Computed values

[MS1] SbTeBr (space group P3m1), S substituting for Te, 1 in 9 (remark: doubtful: it includes the strain energy of another functional's geometry): substitution energy = 0.02 eV
[DFT-HSE06] Ba2SrCa (space group #8), substitutional zirconium on the calcium site (Zr_Ca), 1 out of 9 (remark: doubtful: a missing or small moment may come from starting with too little spin, or none): substitution energy = 2.75 eV